Calculated properties

Compound, Space group, Functional, Maximum site-projected spin moment [μ_B], Largest single-atom μ_orb (magnitude) [μ_B]
nickel carbodiimide (NiCN2), "Cmcm, orthorhombic", PBEsol+SOC, 0.992, 0.081